crystal & case & functional & rise of the GeBr (at 17.18 fs) [Å] & rise of the GeBr (at 39.28 fs) [Å] & rise of the GeBr (at 60.11 fs) [Å] & rise of the GeBr (at 88.26 fs) [Å] & rise of the GeBr (at 118.31 fs) [Å] & rise of the GeBr (at 154.31 fs) [Å] \\
\hline
initially bare Ge(100), with buckled dimers (p(2×2)), then modified (added Br: 6.3 per nm²) & recoil ejection of GeBr from the surface, kick along the outward normal to the group GeBr as a whole, which has 3 Ge-Ge bonds to the surface and whose Ge lies 2.18 Å below the highest atom, 1.28 nm² cell at 0 K, one trajectory after a recoil of 7.012 eV & r2SCAN molecular dynamics & 0.500 & 1.08 & 1.53 & 2.06 & 2.55 & 3.06 \\